DFT results

Rh4Co (C2/m) by r2SCAN → density of states within about 0.2 eV of the Fermi energy 1.228 states/eV per atom, spin polarization near EF -8.59 %, maximum site-projected spin moment 2.124 μB
L12 NbRh₃ (311) surface, 3.5 Å slab by r²SCAN+rVV10 → electron work function 4.43 eV
rosiaite-type MnSb₂O₆, Bi(Sb) center, doped with 25% bismuth by r2SCAN → total spin magnetic moment of the cell 10 μB, maximum site-projected spin moment 4.444 μB
Sc₈C₄N (R3̄m, no. 166) by r²SCAN+rVV10 → E_form -0.86 eV/atom
CaTiF₆, (001) slab, thickness ~8 Å, Cl replacing the outermost F atoms by rev-vdW-DF2 → ionisation energy 8.18 eV
Hg₃ZnTe₄ (I4̄2m, no. 121), Cu(Hg) center (site 1 of 2), 1 of 12 replaced by HSE06 → calculated largest gap near EF 0.516 eV, calculated gap between the highest occupied and lowest unoccupied levels 0.000 eV
TaMo₂ (P3̄m1, no. 164), W(Mo) center (next to 2 Mo and 6 Ta), 1 of 24 replaced by MACE-MPA-0 (machine-learned potential) → energy of substitution 0.14 eV
NiAl₂O₄ (I4₁/amd, no. 141), As(Al) center, 1 of 8 replaced by PBEsol → density of states within about 0.4 eV of the Fermi energy 0.430 states/eV per atom, spin polarization near EF -86.32 %, total spin magnetic moment of the cell 7.93 μB, maximum site-projected spin moment 1.498 μB